Simulation summary

## lanthanum lutetium aluminum oxide La₂LuAl₃O₉ [P3̄m1]
r²SCAN+rVV10 results
remark: doubtful: it includes the strain energy of another functional's geometry
E_form: -3.7 eV atom⁻¹